optPBE-vdW gives Si<sub>3</sub>CGe<sub>2</sub> (I-4m2) an atomic volume of 18 Å³ per atom.
HSE06 gives Ta<sub>2</sub>P<sub>2</sub>TeSe (C2) an atomic volume of 18 Å³ per atom.
HISS gives Ni2CuAl3 (Cmmm) (at 5 GPa) an atomic volume of 12 Å³ per atom.
SCAN+rVV10 gives PtPdTe3Se (Cm) an atomic volume of 23 Å³ per atom.
PET-MAD-S 1.6 (machine-learned potential) gives HfW<sub>2</sub>N<sub>2</sub> (Immm) an atomic volume of 12 Å³ per atom.
PBEsol gives Zr<sub>3</sub>NiIn<sub>2</sub> (P-3m1) an atomic volume of 20 Å³ per atom.
PBEsol predicts that AgAuCdSiS<sub>4</sub> (I-4) has an atomic volume of 21 Å³ per atom.
PBEsol gives Ca<sub>2</sub>AlBiO<sub>6</sub> (I4/m) an atomic volume of 12 Å³ per atom.